{"compound": "AlGa3P2As2", "space_group": "I4/mmm", "method": "DFT-PBEsol", "DOS near E_F (about ±0.4 eV) [states/eV per atom]": 0.467}
{"compound": "Ru6CoRhAl8", "space_group": "Cmmm", "method": "DFT (LDA)", "remark": "doubtful", "DOS near E_F (about ±0.4 eV) [states/eV per atom]": 0.657}
{"compound": "monoclinic magnesium wolframate", "system": "vanadium replacing Mg, 1 in 4", "experiment": "undoped MgWO4 (wolframite, P2/c): band gap 4.06 eV (direct, optical absorption)", "method": "DFT-HSE06", "theoretical largest gap near E_F [eV]": 3.003, "theoretical electronic gap between occupied and empty levels [eV]": 1.433, "total spin magnetic moment of the cell [μB]": 3, "maximum site-projected spin moment [μB]": 2.508}
{"compound": "Y3Se2", "space_group": "R-3c", "system": "(10-11) surface plane, 8.5 Å film", "method": "DFT-HSE06", "remark": "doubtful: it includes the strain energy of another functional's geometry", "surface energy per unit area [J/m2]": 0.9}
{"compound": "Au3Ag2", "space_group": "P4/m", "system": "(110) surface, 18.0 Å film", "method": "DFT (LDA)", "remark": "doubtful: it includes the strain energy of another functional's geometry", "surface energy per unit area [J/m2]": 1.8}
{"compound": "Pd8Sn", "space_group": "I4/mmm", "system": "(110) surface plane, 11.7 Å film", "method": "DFT-HSE06", "remark": "doubtful: it includes the strain energy of another functional's geometry", "surface energy per unit area [J/m2]": 1.4}
{"compound": "Ta6WMo5", "space_group": "Immm", "system": "(001) surface plane, 6.8 Å film", "method": "DFT-PBEsol", "DOS near E_F (about ±0.2 eV) [states/eV per atom]": 1.079}
{"compound": "ilmenite cadmium metastannate", "space_group": "R-3", "system": "C replacing O, 1 in 24", "experiment": "undoped CdSnO3 (ilmenite, R-3): band gap 3.07 eV", "method": "OFR2", "theoretical largest gap near E_F [eV]": 0.471, "theoretical electronic gap between occupied and empty levels [eV]": 0.471}
{"compound": "Sb3Se2", "space_group": "R-3m", "system": "neutral Sb vacancy (3-fold site), 35-atom cell, Sb-rich", "method": "r2SCAN+D3(BJ)", "formation energy E_f [eV]": 0.7}
{"compound": "NbRhSb", "space_group": "F-43m", "system": "(110) surface plane, 4.3 Å film", "method": "DFT-PBEsol", "surface energy per unit area [J/m2]": 1.4}
{"compound": "Cu3AsTe4", "space_group": "Pmn21", "method": "DFT-PBEsol", "ΔH_f [eV/atom]": 0.0}
{"compound": "In3Al2PSb4", "space_group": "Cm", "method": "MACE-MPA-0 (machine-learned potential)", "softest optical mode frequency at q = 0 (negative if unstable) [1/cm]": 39.56}